Calculated properties

A Hf atom (in C8H25HfN4; bonded to 4 N, and to 2 O of the surface) of reacted Hf(NMe2)4 (turned into C8H25HfN4 (with H from the slab, on Hf and O)) on amorphous HfO2 with 6.7 OH per nm² (coverage 0.84 per nm²) was studied in PBEsol ΔSCF on r2SCAN+rVV10 geometries (remark: its lab check passed, but had no case like this; one small patch, and a learned potential made the glass; other products may be lower; less sure for a transition metal in a compound), where its Hf 4f7/2 core-level shift with respect to the substrate line equals 0.00 eV.